Simulation summary

β-phase ZrF4(100), ligand transfer F* + CH3COOH → CH3COO* + HF, which hands CH3COO to a top Zr atom (originally bonded to 6 F), 1.54 nm² cell | r2SCAN+rVV10 (remark: this method missed its lab check on barriers; a lower path may exist) | E_a from the adsorbed state: 1.10 eV | E_TS relative to the separated reactants: -0.66 eV | reverse barrier height referenced to the adsorbed products: 0.21 eV
β-Si3N4(0001) with a mixed termination of 6.0 OH nm⁻² and 6.0 NH nm⁻², etch step (*N)2(*NH)SiF + HCl(g) → (*N)2SiClF···*NH2 (HCl adding across the Si-N back bond (to *NH)), 1.50 nm² cell | rev-vdW-DF2//r2SCAN+rVV10 (remark: r2SCAN+rVV10 missed its lab check on barriers; the surface is metastable, as it has a lower form) | E_a (from the adsorbed state): 1.13 eV
SiO2(0001) (α-quartz) with a surface hydroxyl density of 9.7 nm⁻² in the form of geminal silanols, etch step (*O)2SiF(OH) + HF(g) + NH3(g) → (*O)SiF2(OH) + *OH + NH3(g) (HF breaking the Si-O back bond, with NH3 as the proton's relay), 1.44 nm² cell | RPBE//r2SCAN+rVV10 (remark: r2SCAN+rVV10 missed its lab check on barriers) | transition-state energy relative to the initial state of the path: 1.73 eV | E_TS relative to the separated reactants: 0.86 eV | reverse reaction barrier with an intermediate as the initial state: 0.56 eV | maximum energy climb along the path through desorption, from any state to a later one: 1.73 eV
diamond(100)-2×1 with two H per surface dimer, one on each atom, etch step (*C)2(*CH)CH + Cl(g) → (*C)2(*CH)C• + HCl(g) (Cl• taking H), 1.01 nm² cell | rev-vdW-DF2//r2SCAN+rVV10 (remark: r2SCAN+rVV10 missed its lab check on barriers; no saddle was found; semilocal DFT tends to lower or remove radicals' barriers; the gas has taken charge in one state, which semilocal DFT tends to put too low) | E_a from the adsorbed state: 1.07 eV
(10-10) surface of ruthenium carrying 1.1 Cl per nm² on the terrace, etch step *RuO + *Cl → RuOCl(g) (the Ru is an adatom, and takes Cl from the terrace), 0.92 nm² cell | rev-vdW-DF2//r2SCAN+rVV10 (remark: not checked against measurements; its electronic state is in doubt; r2SCAN+rVV10's magnetism here may be an artefact; the saddle may be that of another motion) | E_a: 0.45 eV | reverse barrier height referenced to the adsorbed products: 0.45 eV
bare Ti(0001), reaction AlMe3 → AlMe2* + Me* (dissociative adsorption), 1.19 nm² cell | RPBE//r2SCAN+rVV10 (remark: r2SCAN+rVV10 missed its lab check on barriers; its electronic state is in doubt; r2SCAN+rVV10's magnetism here may be an artefact) | E_a from the adsorbed state: 0.05 eV | TS energy vs. separated reactants: -0.97 eV
clean Ge(111)-2×2 with adatoms, reaction GeH3CH3(g) → GeH2CH3* + H* (dissociative adsorption; GeH2CH3 goes to the Ge rest atom and H to the Ge adatom) at an adatom and the nearest rest atom (bare Ge and bare Ge), 1.66 nm² cell | rev-vdW-DF2//r2SCAN+rVV10 (remark: r2SCAN+rVV10 missed its lab check on barriers; a lower path may exist) | E_a from the adsorbed state: 0.84 eV | TS energy vs. separated reactants: 0.55 eV | reverse barrier: 1.32 eV | E_a,overall (largest energy increase from any state to a later one): 0.84 eV
amorphous AlOF, ligand transfer F* + B(CH3)3 → CH3* + BF(CH3)2, which hands CH3 to a top Al atom (originally bonded to 4 F and 2 O), 1.39 nm² cell | r2SCAN+rVV10 (remark: this method missed its lab check on barriers; one site of one small amorphous model; the starting site has a lower form) | E_a from the adsorbed state: 1.49 eV | E_TS relative to the separated reactants: 0.99 eV | reverse barrier height referenced to the adsorbed products: 0.13 eV
SnO2 in non-crystalline form, reaction Sn-O + CH3OH → Sn-OCH3 + H-O of one molecule with one Sn-O bond, at one 1.92 Å bond picked for a low transition state, with the attacked Sn bonded to 6 O, and the leaving O to 2 Sn at an angle of 140° to the bond | r2SCAN on r2SCAN+rVV10 geometries (remark: barely checked against measurements; a learned potential made the glass; other bonds change too; probably about 0.2 eV too low, to judge by coupled cluster on molecules; the search is unsure in glasses with a metal; includes the molecule's move from another atom, where it may react more easily; the attacked bond doesn't fully break) | activation energy relative to the molecule's lowest-energy state next to the bond: 0.66 eV
clean InSb(110) surface, reaction CBr4(g) → CBr3* + Br* (dissociative adsorption; CBr3 goes to the Sb atom and Br to the In atom) at two bonded surface atoms (bare In and bare Sb), 1.80 nm² cell | r2SCAN+rVV10 (remark: this method missed its lab check on barriers; its electronic state is in doubt) | E_a (relative to an intermediate): 0.52 eV | TS energy vs. separated reactants: -0.26 eV | reverse barrier: 1.99 eV
bare hexagonal La2O3(0001), etch step Br2(g) → Br and Br, at the surface (Br2 breaking its Br-Br bond), 1.20 nm² cell | HSE06-D3(BJ)//r2SCAN+rVV10 (remark: not checked against measurements; a lower path may exist; no saddle was found) | E_a (from the adsorbed state): 0.00 eV
Rh(111) clean surface, reaction Ta(NMe2)5 → Ta(NMe2)4* + NMe2* (dissociative adsorption), 0.99 nm² cell | RPBE//r2SCAN+rVV10 (remark: r2SCAN+rVV10 missed its lab check on barriers; crowded by its periodic images; its electronic state is in doubt; r2SCAN+rVV10's magnetism here may be an artefact) | E_a from the adsorbed state: 0.05 eV | TS energy vs. separated reactants: 2.48 eV | reverse barrier: 0.05 eV | E_a,overall (largest energy increase from any state to a later one): 2.48 eV
hydroxylated monoclinic ZrO2(-111), with 2.3 terminal OH, 2.3 bridging OH and 2.3 H2O per nm², reaction O-H* + ZnEt2 → O-ZnEt* + C2H6 (first ligand exchange), 1.33 nm² cell | rev-vdW-DF2//r2SCAN+rVV10 (remark: r2SCAN+rVV10 missed its lab check on barriers; other bonds change too) | E_a from the adsorbed state: 0.48 eV | TS energy vs. separated reactants: -0.08 eV | E_b,rev referenced to the adsorbed products: 1.20 eV | overall barrier height, largest energy difference between any state and a later, higher one, counting desorption: 0.48 eV
zinc blende ZnS(110), unpassivated, etch step SF4(g) → F (on 1 Zn) + SF3 (on 1 S and 1 Zn) (SF4 breaking its S-F bond), 1.22 nm² cell | RPBE//r2SCAN+rVV10 (remark: not checked against measurements) | E_a from the adsorbed state: 1.31 eV | E_TS relative to the separated reactants: 1.37 eV | reverse barrier: 0.71 eV | E_a,overall (largest rise from any state to a later one): 1.37 eV
H/Si0.5Ge0.5(100)-(2×1) at a coverage of one H on each dimer atom, etch step (*Ge)(*Si)(*SiH)GeH + H2O(g) → (*Ge)(*Si)GeH(OH) + *SiH2 (H2O breaking the Ge-Si dimer bond), at the Ge that starts bonded to H at 1.54, Si at 2.40, Si at 2.46 and Ge at 2.44 Å, whose 2.46 Å bond breaks, 1.22 nm² cell | r2SCAN+rVV10 (remark: this method missed its lab check on barriers; one random arrangement of the alloy) | E_a (from the adsorbed state): 1.52 eV | E_TS (relative to separated reactants): 1.26 eV | reverse barrier: 1.34 eV | overall activation barrier ΔE‡ (largest uphill difference between any state and a subsequent one): 1.52 eV
SiBCN (amorphous, 8 at% H, model formula Si28B24N54C8H10), reaction B-N + CH3OH → B-OCH3 + H-N of one molecule with one B-N bond, at the bond with the lowest transition state found | rev-vdW-DF2 on r2SCAN+rVV10 geometries (remark: barely checked against measurements; the glass is a bond-switching model; this glass's gap and easiest reactions may be those of defects; probably about 0.2 eV too low, to judge by coupled cluster on molecules; the molecule may have easier ways to react; the attacked bond doesn't fully break) | activation energy relative to the molecule's lowest-energy state next to the bond: -0.01 eV